DFT results

Crystal  System  Functional  Remark  Core-level Pd 3d5/2 binding energy (from the Fermi level, calibrated to one measured line) [eV]  Core-level Pd 3d5/2 binding-energy shift (relative to the substrate's own line) [eV]
clean Pd(111)  surface Pd atom (bonded to H and 9 Pd; level with the adsorbate-free surface's top heavy atom; one of 6 alike) beside reacted SiH4 (split into SiH (on Pd) and 3 × H (on Pd)), 0.95 nm⁻² coverage  PBEsol ΔSCF on r2SCAN+rVV10 geometries  its lab check passed, but had no case like this; other products may be lower  335.06  -0.03